a-Al2O3 (7.2 OH/nm²), reaction Mo(CO)6 → Mo(CO)5* + CO at a full inhibitor layer of iodoethane (bound by EtI + H* → C2H5* + HI; 4.5 per nm²), less one molecule per cell,, simulation cell cross-section 1.11 nm² by ωB97M-V//r2SCAN+rVV10 (remark: not checked against measurements; one patch of a glass that a learned potential made; the separated products may be too high; the slab has a lower form) -> energy of the separated products relative to the separated reactants 0.35 eV
elementary step *Al(CH3)2 + *MoCl5 → *Al(CH3)2Cl + *MoCl4 on the Mo(321) surface by RPBE//rev-vdW-DF2 (remark: this method puts whole depositions too far uphill) -> reaction energy relative to isolated adsorbed species, without coadsorbate interactions -0.33 eV
SiI(a) → I(a) + Si(a) on the NbSi2(10-12) surface terminated by Si by rev-vdW-DF2 (remark: not checked against measurements; a pose with a barely broken bond is lower) -> reaction energy relative to isolated adsorbed species, without coadsorbate interactions -0.25 eV
bare Ru(0001) slab, reaction Ti(NMe2)4 → Ti(NMe2)3* + NMe2* (Ti(NMe2)4 = tetrakis(dimethylamido)titanium) at a full inhibitor layer of acetylacetone (enol) (bound by Hacac → C5H7O2* + ½ H2; 2.5 per nm²), less one molecule per cell,, simulation cell cross-section 1.57 nm² by r2SCAN+rVV10 (remark: not checked against measurements; a product has no bond to the surface, and might desorb; the inhibitors move aside, over an unknown barrier) -> E(adsorbed products) − E(separated reactants) 0.42 eV
bare TiN(100), reaction CF3C2H4SH → C3H4F3S* + H* (by C-H scission, with the H going to the surface's N), 1.16 nm² cell by rev-vdW-DF2//r2SCAN+rVV10 (remark: not checked against measurements) -> annealed-surface reaction energy, separated reactants to adsorbed products -0.15 eV
Mo–ligand bond scission in Mo(CH3C(CH2)(CH3)N)* forming Mo* and CH3C(CH2)(CH3)N* on Mo3Si(110) with Si termination by r2SCAN+rVV10//rev-vdW-DF2 (remark: this method puts whole depositions too far uphill) -> reaction energy relative to isolated adsorbed species, without coadsorbate interactions 0.30 eV
the reaction C2H5* → C2H4* + H* on N-terminated ε-TaN(10-11) by r2SCAN+rVV10//rev-vdW-DF2 (remark: not checked against measurements) -> reaction energy relative to isolated adsorbed species, without coadsorbate interactions -0.86 eV
SiHCH3* dissociation to CH3* and SiH* on the silicon-terminated (021) surface of C49-phase TiSi2 (a < c < b setting) by RPBE//rev-vdW-DF2 (remark: not checked against measurements) -> reaction energy relative to isolated adsorbed species, without coadsorbate interactions -0.31 eV
the reaction cyclo[CH(O)CHCH2CH2CHCH]* + O* → cyclo[CH(O)CHCH2CHCHCH]* + OH* on Ir(211) by r2SCAN+rVV10//rev-vdW-DF2 (remark: not checked against measurements) -> reaction energy relative to isolated adsorbed species, without coadsorbate interactions -0.58 eV
reaction of adsorbed Mo(NH2)F3 with adsorbed H to produce adsorbed Mo(NH2)F2 and HF on the Mo/N-terminated (001) surface of β-Mo2N by r2SCAN+rVV10//rev-vdW-DF2 (remark: this method puts whole depositions too far uphill; may include the slab's own magnetism) -> reaction energy relative to isolated adsorbed species, without coadsorbate interactions 2.17 eV
CH3CH(a) → CH3C(a) + H(a) on NiAl(110)-Al/Ni by r2SCAN+rVV10//rev-vdW-DF2 (remark: not checked against measurements) -> reaction energy relative to isolated adsorbed species, without coadsorbate interactions -0.44 eV
the reaction Ta(CH3)2Cl* → Ta(CH3)Cl* + CH3* on Si-terminated TaSi2(10-12) by r2SCAN+rVV10//rev-vdW-DF2 (remark: this method puts whole depositions too far uphill; the surface itself rearranges) -> reaction energy relative to isolated adsorbed species, without coadsorbate interactions -0.64 eV
a-HfO2 (6.7 OH/nm²), reaction O-H* + HfCp2Me2 → O-Hf(C5H5)2Me* + CH4 (HfCp2Me2 = bis(cyclopentadienyl)dimethylhafnium) at a full inhibitor layer of acetic acid (bound by AcOH + OH* → C2H3O2* + H2O; 6.7 per nm²), less one molecule per cell,, simulation cell cross-section 1.19 nm² by r2SCAN+rVV10 (remark: not checked against measurements; a surface atom is drawn up, over an unknown barrier; one patch of a glass that a learned potential made) -> E(adsorbed products) − E(separated reactants) -1.62 eV, energy of the separated products relative to the separated reactants -1.38 eV
O* + HI* → I* + OH* on Co(0001) by optB88-vdW//rev-vdW-DF2 (remark: not checked against measurements) -> reaction energy relative to isolated adsorbed species, without coadsorbate interactions -1.76 eV
the reaction C2* → 2 C* on W(110) by optB88-vdW//rev-vdW-DF2 (remark: not checked against measurements) -> reaction energy relative to isolated adsorbed species, without coadsorbate interactions 0.24 eV
breakdown of Al(C2H5)F already adsorbed on Al/Rh-terminated RhAl(110) into AlF* and C2H5* by rev-vdW-DF2 (remark: this method puts whole depositions too far uphill) -> reaction energy relative to isolated adsorbed species, without coadsorbate interactions 0.19 eV
low-k organosilicate glass (SiCOH) with a 1:1 CH3:Si ratio (Si22C22O33H66 supercell), reaction Si-O + H2 → Si-H + H-O of one molecule with one Si-O bond, for one 1.64 Å Si–O bond selected for low transition-state energy, attacked Si coordinated by 2 O and 2 C, leaving O by 2 Si, Si–O–Si angle 137° by r2SCAN+rVV10 (remark: this method missed its lab check on reaction energies; the glass is a bond-switching model) -> product-state energy with the free molecule plus empty glass as the zero of energy (negative = more stable) 1.34 eV
non-crystalline SiBCN with 8 atom % H (represented by Si28B24N54C8H10), reaction B-C + H2O → B-OH + H-C of one molecule with one B-C bond, at one 1.42 Å bond picked for a low transition state, with the attacked B bonded to 1 N and 1 C, and the leaving C to 1 B and 2 Si at angles of 117° and 125° to the bond by r2SCAN+rVV10 (remark: this method missed its lab check on reaction energies; the glass is a bond-switching model; this glass's gap and easiest reactions may be those of defects; the molecule splits at another bond first; the attacked bond doesn't fully break) -> product-state energy with the free molecule plus empty glass as the zero of energy (negative = more stable) -2.14 eV
reaction SiCl* + H* → HCl* + Si* on Si-terminated ZrSi2(021) (axes c < a < b) by rev-vdW-DF2 (remark: not checked against measurements) -> reaction energy relative to isolated adsorbed species, without coadsorbate interactions 1.60 eV
*CCHCHCHCC → *CHCHCHC + *C2 on the Si-terminated (112) facet of tetragonal-phase WSi2 by r2SCAN+rVV10//rev-vdW-DF2 (remark: not checked against measurements) -> reaction energy relative to isolated adsorbed species, without coadsorbate interactions 0.79 eV
Cl atom transfer from adsorbed SiHCl3 to the Si-terminated NiSi2(111) surface, leaving SiHCl2* by RPBE//rev-vdW-DF2 (remark: not checked against measurements) -> reaction energy relative to isolated adsorbed species, without coadsorbate interactions -0.74 eV
otherwise H-covered GaN(0001), reaction C2H5* → H* + C2H4(g) (β-hydride elimination; the group's β H atom goes to a surface Ga atom that is two bonds from its site) at two neighbouring top atoms (Ga-C2H5 and Ga-H), H on three top atoms in four, 1.05 nm² cell by ωB97M-V//r2SCAN+rVV10 (remark: not checked against measurements) -> reaction energy ΔE_r to the isolated products 1.73 eV, ΔE(ads. products), pre-desorption reaction energy 0.87 eV, desorption energy of the gaseous product 0.86 eV
the reaction NiCp(NO)* → Ni(cyclo[CCHCHCHCH])(NO)* + H* on Ni-terminated δ-Ni2Si(100) (axes b < a < c) by rev-vdW-DF2 (remark: this method puts whole depositions too far uphill) -> reaction energy relative to isolated adsorbed species, without coadsorbate interactions 0.84 eV
α-AlF3(01-12) with an added AlF3 monomer, ligand transfer F* + BCl3 → Cl* + BFCl2, which hands Cl to the added Al atom (originally bonded to 5 F; already with 2 Cl in place of as many F), 1.92 nm^2 surface supercell by RPBE//r2SCAN+rVV10 (remark: not checked against measurements; a state may be metastable) -> reaction energy from the separated reactants to the separated products, in the surface's lowest form found -0.04 eV